* YPdGe [Pmmn, No. 59]: r2SCAN meta-GGA magnetic moment per atom 0.00 μ_B/atom
* Na3MoO5 [I4/mmm, No. 139]: r2SCAN+rVV10 magnetic moment per atom 0.00 μ_B/atom